[DFT (r2SCAN)] Ni4InSn2Sb (Pmm2): mass density = 9.064 g/cc, mean nearest-neighbour distance = 2.578 Å, lattice parameter a = 3.415 Å, cell parameter along the b axis = 3.982 Å, c = 9.550 Å, average nearest-neighbor distance at the 9-coordinate Ni site = 2.653 Å